SrPtH4 (#71), +3.38% [001]/[100] shear strain by DFT-HSE06 → calculated direct band gap 2.939 eV, hole eff. mass (directional harmonic avg.) 0.577 m0, strain-induced change in total energy 0.528 meV atom⁻¹, shear stress component 0.404 GPa
L12 PtNi3 (Pm-3m) by WC → atomic orbital magnetic moment (most magnetic element) 0.022 μB
rhombohedral perovskite LaNiO3, +3% (0001) biaxial strain, out-of-plane dimension fixed by SevenNet-0 (machine-learned potential) → strain-induced change in total energy 19.07 meV atom⁻¹, direction-averaged in-plane stress σip (positive for tension) 8.573 GPa
Y2FeCoGe4 (#5), (001)-plane biaxial strain: +2.25% by DFT-PBEsol → electronic density of states near the Fermi level (within about 0.4 eV) 0.729 states/eV per atom, strain-induced change in total energy 8.226 meV atom⁻¹, direction-averaged in-plane stress σip (positive for tension) 3.427 GPa
V4O9 (#62), +1% axial strain in the [010] direction by HISS → net magnetic moment μ 0.15 Bohr magnetons per atom
TiCo4Al5 (#123) by MACE-MPA-0 (machine-learned potential) → elastic tensor component C44 136.6 GPa, polycrystalline Poisson's ratio ν (Hill average) 0.258, aggregate compressional wave velocity VP 7.483 km s⁻¹, transverse acoustic velocity vT in polycrystalline form 4.274 km s⁻¹, elastic-constant Debye temperature TD 609.8 K
Y2ScNbO7 (Cmcm) by DFT-r2SCAN → V/N 12.6 Å³ per atom
β-BaCu2S2, -1.5% axial strain in the [110] direction by GLLB-SC → calculated direct band gap 2.082 eV [experiment: unstrained BaCu2S2 (α, Pnma): band gap 2.3 eV]
YAuPb (#194) by rev-vdW-DF2 (remark: doubtful: it relaxed to a cell whose proportions differ from the given one's by over 8%) → electronic density of states near the Fermi level (within about 0.2 eV) 0.740 states/eV per atom
RbLiHgSe2 (I-4m2) by DFT-PBEsol → elastic tensor component C33 37.08 GPa, elastic tensor component C44 9.03 GPa, polycrystalline Poisson's ratio ν (Hill average) 0.280, aggregate compressional wave velocity VP 2.705 km s⁻¹, transverse acoustic velocity vT in polycrystalline form 1.496 km s⁻¹, elastic-constant Debye temperature TD 167.2 K
FeSbO4 (#109), (001)-plane biaxial strain: -2.4% by r2SCAN+rVV10 → net magnetic moment μ 0.00 Bohr magnetons per atom
TaMnPt6 (P4/mmm) by DFT-HSE06 → calculated electronic band gap 0.00 eV
Ce4CuPt3In2 (#38) by DFT-r2SCAN → electronic density of states near the Fermi level (within about 0.2 eV) 1.754 states/eV per atom
CdBr2, sheet, +2% uniaxial strain in its plane, at right angles to a shortest lattice vector, other dimensions held by DFT-PBEsol → electron affinity (EA) 3.92 eV
YZrFeGe2 (#12) by DFT-r2SCAN → ρ_calc 6.967 g/cm^3, mean nearest-neighbour distance 2.543 angstrom, lattice parameter along the a axis 10.27 angstrom, lattice parameter b 4.088 angstrom, c 9.964 angstrom, conventional unit cell angle β 119.7 deg
La2Zn3Ag5 (#5) by DFT-PBEsol → electronic density of states near the Fermi level (within about 0.2 eV) 0.604 states/eV per atom
L12 AlCo3, (001)-plane biaxial strain: +1.5% by PET-OMat-S (machine-learned potential) → strain-induced change in total energy 0.935 meV atom⁻¹, direction-averaged in-plane stress σip (positive for tension) 0.506 GPa
LaCe2Fe3Ge9 (#42) by SOGGA → electronic density of states near the Fermi level (within about 0.4 eV) 1.400 states/eV per atom
YOs2Ge2 (#139) by DFT (LDA) → V/N 17.1 Å³ per atom
In2Ga2N3As (#156), +1.6% axial strain in the [0001] direction by DFT-r2SCAN → electronic density of states near the Fermi level (within about 0.2 eV) 0.083 states/eV per atom, strain-induced change in total energy 2.471 meV atom⁻¹, uniaxial stress (tension positive) 2.940 GPa
Al3LuSc2O9 (#156) by MACE-MPA-0 (machine-learned potential) → K0 70 GPa
HfCo5 (#65) by DFT-PBEsol → K0 210 GPa
C6H23N3NiO7Se (#2) by rVV10 → ρ_calc 1.856 g/cm^3, mean nearest-neighbour distance 1.159 angstrom, lattice parameter along the a axis 7.371 angstrom, lattice parameter b 8.448 angstrom, c 12.10 angstrom, average distance from the Se site to its 4 nearest neighbors 1.689 angstrom
SrCaMn8As4 (P2/m) by DFT-HSE06 → calculated electronic band gap 0.00 eV
NpBr4 (I41/amd), +2.25% biaxial strain in the (100) plane by DFT-PBEsol (remark: doubtful) → electronic density of states near the Fermi level (within about 0.2 eV) 1.506 states/eV per atom, spin polarization P close to the Fermi level 100 %
BaYSb (#139) by WC (remark: doubtful: it includes the strain energy of another functional's geometry) → enthalpy of formation -0.92 eV atom⁻¹
Sn2HfS4Se2 (#12) by r2SCAN+D3(BJ) → ρ_calc 5.349 g/cm^3, mean nearest-neighbour distance 2.593 angstrom, lattice parameter along the a axis 13.90 angstrom, lattice parameter b 3.696 angstrom, c 8.824 angstrom, conventional unit cell angle β 106.0 deg
Hf5IrGa2 (#139) by r2SCAN+SOC → electronic density of states near the Fermi level (within about 0.2 eV) 0.672 states/eV per atom
Ag2Te (#63) by DFT-r2SCAN (remark: doubtful) → polycrystalline Poisson's ratio ν (Hill average) 0.338, aggregate compressional wave velocity VP 2.444 km s⁻¹
FeAl2B2 (P4/mbm) by DFT-r2SCAN → V/N 9.5 Å³ per atom
La2Co2NiPt (#44) by DFT-PBEsol → V/N 19.2 Å³ per atom
Ta4Ru2CoCu (Amm2) by PET-OMat-S (machine-learned potential) → softest optical mode frequency at q = 0 (negative if unstable) -55.25 cm-1